Simulation summary

- α-cristobalite SiO2(101) with 4.9 F per nm², one impact of a neutral 25 eV Ar atom, incident along the normal, on a line that passes 0.67 Å from F 0.9 Å above the top and 1.21 Å from Si 0.6 Å below the top, slab at 0 K, at the moment of the greatest force on the projectile: PBEsol on r²SCAN geometries (remark: not checked against measurements; one trajectory, not a mean) potential energy referenced to the undisturbed surface and a distant projectile 8.62 eV
- tetragonal ZrSiO4 in I41/amd, point defect Na_Zr: r²SCAN with HSE06 band edges (remark: the host's gap may be too narrow; the carriers probably lie mostly on the host's atoms) ε(+/-) − Ev 0.91 eV, Ec − ε(+/-) 5.54 eV